First-principles data

Ba₂SrO₃ (Immm), nitrogen incorporated on the oxygen sublattice (NO), Wyckoff position 2d (0.5, 0, 0.5)
functional: r2SCAN with HSE06 band edges
emission width at 300 K (hole capture at charge -1): 0.51 eV

La₂SiO₅ (P2₁/c), silicon self-interstitial (Siᵢ)
functional: r2SCAN with HSE06 band edges
remark: further charges may be stable
emission width at 300 K (hole capture at charge 0): 0.60 eV

B-Nb2O5 (C2/c), Sn on Nb's site
functional: DD-RSH-CAM
emission width at 300 K (electron capture at charge 0): 0.79 eV

Hf3O3N2 (Cmcm), Hf vacancy, site 4c at 0 0.19 0.25
functional: r2SCAN with HSE06 band edges
emission width at 300 K (hole capture at charge -1): 0.74 eV

fluorite CaF₂, oxygen incorporated on the fluorine sublattice (OF)
functional: HSE06
emission width at 300 K (electron capture at charge 0): 0.83 eV

Cu2SiS3 (Cmc21), Cu on Si's site
functional: DD-RSH-CAM
emission width at 300 K (hole capture at charge -3): 0.25 eV

MgZnSe2 (Pmn21), Se on Zn's site
functional: r2SCAN+rVV10 with HSE06 band edges
emission width at 300 K (hole capture at charge -1): 0.52 eV

Cu₂MgSiSe₄ (Pmn2₁), silicon vacancy (VSi)
functional: HSE06
remark: further charges may be stable
emission width at 300 K (hole capture at charge -2): 0.23 eV

M-YTaO₄, titanium incorporated on the tantalum sublattice (TiTa)
functional: r2SCAN with HSE06 band edges
remark: further charges may be stable
emission width at 300 K (electron capture at charge 0): 0.69 eV

Y₂MoO₃(SeO₃)₃ (P1̄), chlorine incorporated on the oxygen sublattice (ClO), on the 2i (0.21, 0.17, 0.95) site
functional: r2SCAN with HSE06 band edges
emission width at 300 K (hole capture at charge 0): 0.60 eV

HfS2 (R-3m), Al on Hf's site
functional: r2SCAN+rVV10 with HSE06 band edges
remark: further charges may be stable
emission width at 300 K (electron capture at charge 0): 0.47 eV

Rb₄Th₂(P₂Se₆)₃ (P1̄), bromine incorporated on the selenium sublattice (BrSe), on the 2i (0.27, 0.03, 0.98) site
functional: r2SCAN+rVV10 with HSE06 band edges
emission width at 300 K (hole capture at charge 0): 0.47 eV